DFT results

| compound | case | method | remark | initial-state term of ΔE$_{B}$(Ti 2p) (defective minus perfect crystal) [eV] |
|---|---|---|---|---|
| rutile titanium dioxide | Ir$_\text{Ti}$ defect, charge -1, atom: Ti with 6 O at 1.90 to 2.00 Å, 2.9 Å from the defect | r²SCAN ΔSCF | such values missed their lab check, which had only other elements | -0.17 |